Simulation summary

| crystal | case | method | remark | work function difference (coated minus uncoated) [eV] |
|---|---|---|---|---|
| bare Cu(110) | ordered monolayer of the carboxylic acid C7H6O2 (R-COOH → RCOO* + ½ H2, R = phenyl), 4.46 molecules per nm², 2 per cell | BEEF-vdW on rev-vdW-DF2 geometries | this kind of calculation missed its lab check; such changes were mostly too negative; a thicker slab binds a little more weakly | -0.35 |